RbCaCl3 (space group I4/mcm)
functional: r2SCAN+rVV10
enthalpy of formation: -2.64 eV per atom

MoPd2Pt (space group I4/mmm)
functional: r2SCAN meta-GGA
enthalpy of formation: -0.14 eV per atom

Ca5Pt2Bi (space group I4/mcm)
functional: r2SCAN meta-GGA
enthalpy of formation: -0.93 eV per atom

Cs2CaIBr3 (space group Immm)
functional: r2SCAN+rVV10
enthalpy of formation: -2.06 eV per atom

Ba3Sr6In (space group P21/m)
functional: r2SCAN meta-GGA
enthalpy of formation: -0.07 eV per atom

ordered Sr0.25Ca0.75Zn (space group P4/mmm)
functional: r2SCAN meta-GGA
enthalpy of formation: -0.20 eV per atom

Cs2NdTbTe4 (space group P-3m1)
functional: r2SCAN+rVV10
enthalpy of formation: -1.68 eV per atom

NbIr5Ga4 (space group P4/mmm)
functional: r2SCAN meta-GGA
enthalpy of formation: -0.51 eV per atom

Cs8Au4HBr3 (space group R-3m)
functional: r2SCAN+rVV10
enthalpy of formation: -0.89 eV per atom

Ac4FeOS6 (space group Cm)
functional: r2SCAN meta-GGA
enthalpy of formation: -2.39 eV per atom

Sr3ZnNiO6 (space group R-3c)
functional: r2SCAN+U
enthalpy of formation: -2.30 eV per atom

Sc2Mn2GeSiC (space group Cm)
functional: r2SCAN meta-GGA
enthalpy of formation: -0.59 eV per atom

Cs2PbPdF6 (space group Fm-3m)
functional: r2SCAN meta-GGA
enthalpy of formation: -2.42 eV per atom

LiFeP2O7 (space group C2)
functional: r2SCAN+U
enthalpy of formation: -2.38 eV per atom

Y3Mg3Rh2Pt (space group P-62m)
functional: r2SCAN meta-GGA
enthalpy of formation: -0.77 eV per atom

RuRhCuGe (space group F-43m)
functional: r2SCAN meta-GGA
enthalpy of formation: -0.19 eV per atom

CaAl2O(BO3)2 (space group R32)
functional: r2SCAN meta-GGA
enthalpy of formation: -3.06 eV per atom

BaSr3Zr4O12 (space group Pm)
functional: r2SCAN meta-GGA
enthalpy of formation: -3.58 eV per atom

Rb2GaPuBr6 (space group P21/c)
functional: r2SCAN+U
enthalpy of formation: -1.73 eV per atom

NaSrPt6B2 (space group P6/mmm)
functional: r2SCAN meta-GGA
enthalpy of formation: -0.62 eV per atom

PbAl2Si2O8 (space group C2/c)
functional: r2SCAN meta-GGA
enthalpy of formation: -2.90 eV per atom

MgZnSi2O6 (space group C2/c)
functional: r2SCAN meta-GGA
enthalpy of formation: -2.77 eV per atom

BaTaH7 (space group P21)
functional: r2SCAN meta-GGA
enthalpy of formation: -0.39 eV per atom

RuIn3 (space group P42/mnm)
functional: r2SCAN meta-GGA
enthalpy of formation: -0.24 eV per atom

Cs2KNpF6 (space group R-3m)
functional: r2SCAN meta-GGA
enthalpy of formation: -3.39 eV per atom

Co7Al (space group Fm-3m)
functional: r2SCAN meta-GGA
enthalpy of formation: -0.07 eV per atom

RuZn3 (space group Pm-3m)
functional: r2SCAN meta-GGA
enthalpy of formation: -0.17 eV per atom

TlTi5Se8 (space group C2/m)
functional: r2SCAN meta-GGA
enthalpy of formation: -1.29 eV per atom

MgAu8Ge2 (space group C2/m)
functional: r2SCAN meta-GGA
enthalpy of formation: -0.06 eV per atom

Li2Rh2GeO6 (space group C2/m)
functional: r2SCAN meta-GGA
enthalpy of formation: -1.54 eV per atom

Nd7VO4Se8 (space group Pbam)
functional: r2SCAN meta-GGA
enthalpy of formation: -2.62 eV per atom

ordered In0.125Ga0.875Sb (space group F-43m)
functional: r2SCAN+rVV10
enthalpy of formation: -0.20 eV per atom